First-principles data

When Na2Ag2F13 (space group P1) is calculated with DFT-r2SCAN, the energy of formation is -1.31 eV/atom.